Calculated properties

bare Ru(0001), band of the skeletal bend at C bonded to Ni, O and Ru (mixed with the skeletal bend at Ni bonded to three C and three Ru; skeletal bend at Ru bonded to C, Ni and 9 Ru; the higher in wavenumber of 2 such; 2 modes per cell) at the reacting site after the step Ni(CO)4 → Ni(CO)3* + CO*, 1.0 nm² cell; PBEsol (remark: not checked against measurements; the product may have lower forms); out-of-plane IR intensity per cell: 0.1 km/mol